Crystal; Space group; Case; Method; Remark; Result
PdSiS3; C2/m; -; hybrid DFT (HSE06); -; "calculated width of the largest electronic gap close to EF 2.324 eV; calculated electronic gap between occupied and empty levels 2.324 eV"
Hf2TiSe2Te4; -; bromine on the tellurium site (next to 3 Hf) in a sheet, 1 in every 12 substituted; v2-sregTM; -; WF 4.88 eV
MgGa2; I4/mmm; (110) surface, 8.6 Å thick film; DFT (r2SCAN); -; near-Fermi-level density of states (DOS, window half-width ≈ 0.2 eV) 0.375 states/eV per atom
Sc5C; R-3m; -; DFT (PBEsol); -; atomic volume 20.7 Å^3/atom
Ca3MgPd8; R3m; cadmium on the calcium site (next to 3 Ca, 1 Mg and 12 Pd), 1 in every 12 substituted; mBEEF; doubtful; near-Fermi-level density of states (DOS, window half-width ≈ 0.4 eV) 0.576 states/eV per atom
K2HfHF5; Amm2; -; DFT (PBEsol); -; bulk modulus B0 55 GPa
Mn2AuN; R-3m; -; DFT (r2SCAN); -; "unit-cell parameter a 2.991 Å; c 19.98 Å"
GaAlNSb; Cc; (010) surface, 3.7 Å thick film; optB88-vdW; -; electron affinity 3.71 eV
AuAsO4; I-4; neutral arsenic vacancy, 48-atom simulation cell; Hartree-Fock; -; "total magnetic moment per cell 5 Bohr magnetons; largest local magnetic moment (spin contribution) 1.210 Bohr magnetons"
La4AlSbS2; P2/m; -; vdW-DF2; -; near-Fermi-level density of states (DOS, window half-width ≈ 0.4 eV) 0.650 states/eV per atom
SnSi4; Imm2; -; WC; -; calculated band-gap energy 0.18 eV
NaLiH2Se2; Pnn2; -; MS1; -; heat of formation -0.67 eV per atom
Ga2TeSe4; C2/m; -; PET-OMAD-S+D3(BJ) (machine-learned potential); doubtful: the cell and its end members may not have kept one structure; excess enthalpy over a mechanical mixture of C2/m Ga2Se5 and C2/m Ga2Te5 -59.62 meV/atom
B2 ScPt; Pm-3m; (110) surface, 11.5 Å film; rev-vdW-DF2; -; near-Fermi-level density of states (DOS, window half-width ≈ 0.2 eV) 0.598 states/eV per atom
Sr2Pt4Zn3In; P-4m2; Sn substituting for In, 1 in 4; DFT (PBEsol); -; near-Fermi-level density of states (DOS, window half-width ≈ 0.4 eV) 0.356 states/eV per atom
Sn3PtS7Se; Cm; nitrogen on the sulfur site (site 4 of 5), 1 in every 14 substituted; DFT (r2SCAN); -; "calculated width of the largest electronic gap close to EF 0.995 eV; calculated electronic gap between occupied and empty levels 0.995 eV"
KNbP2O8; C2/c; germanium on the phosphorus site, 1 in every 8 substituted; DFT (r2SCAN); -; calculated electronic gap between occupied and empty levels 1.449 eV
MnPdS2; R-3m; (11-20) surface, 4.7 Å thick film; DFT (PBEsol); -; "near-Fermi-level density of states (DOS, window half-width ≈ 0.2 eV) 0.584 states/eV per atom; spin polarization around the Fermi energy 8.36 %; largest local magnetic moment (spin contribution) 2.209 Bohr magnetons"
CuAu3Ag6; C2; -; MACE-MPA-0 (machine-learned potential); -; "aggregate shear-wave velocity VS 1.443 km/s; θD from the mean sound velocity 186.9 K"
CaYAuGe; F-43m; -; DFT (r2SCAN); -; "unit-cell parameter a 7.184 Å; D_calc 7.141 g/cm3; avg. NN distance rNN 3.111 Å; shortest nearest-neighbor distance 3.111 Å"
Ba2ZnBi2; Cmc2_1; (100) surface, 4.9 Å thick film; EV93; -; calculated band-gap energy 0.74 eV
Zn3Al2Si3N8; Pm; C substituting for N (site 7 of 8), 12.5% C; DFT (r2SCAN); -; "unit-cell parameter a 5.359 Å; length of lattice vector b 3.055 Å; c 10.31 Å; mean dopant-site bond length (CN = 4) 1.910 Å; ΔV_atom/V_atom -0.735 %"
TaMoRuPt; Pmmm; -; HISS; -; calculated band-gap energy 0.00 eV
Zr2TiS2Se4; P3m1; neutral zirconium antisite on the selenium site (site 2 of 4), supercell size: 36 atoms, reference: pure elements; DFT (LDA); doubtful: it includes the strain energy of another functional's geometry; formation energy 1.99 eV
MgSn5Te6; C2/m; -; PET-OMAD-S (machine-learned potential); -; bulk modulus B0 39 GPa
V3Mo2; R-3m; (11-20) surface, 4.2 Å film; MS-B86bl; -; WF 4.40 eV
Au5Cu3; P4/mmm; (110) surface, 4.0 Å film; hybrid DFT (HSE06); -; WF 5.06 eV
YAg2In; Fm-3m; -; MS-PBEl; -; "near-Fermi-level density of states (DOS, window half-width ≈ 0.2 eV) 0.337 states/eV per atom; average Fermi velocity 7.586 10⁵ m/s"
WRuNi2; I4/mmm; (100) surface, 7.3 Å thick film; DFT (r2SCAN); -; "avg. NN distance rNN 2.478 Å; z_max − z_min of the slab's atomic positions 5.482 Å; shortest nearest-neighbor distance 2.456 Å"
cubic barium stannate; -; gallium on the tin site, 1 in every 8 substituted; DFT (r2SCAN); -; "unit-cell parameter a 4.119 Å; mean dopant-site bond length (CN = 6) 2.038 Å; ΔV_atom/V_atom -0.878 %"
Ca4Co8Ga11Ge; Imm2; -; r2SCAN+rVV10; -; near-Fermi-level density of states (DOS, window half-width ≈ 0.4 eV) 0.609 states/eV per atom
SnSi3C; C2/m; neutral silicon vacancy (next to 1 C), 30-atom simulation cell; DFT (r2SCAN); -; near-Fermi-level density of states (DOS, window half-width ≈ 0.4 eV) 0.270 states/eV per atom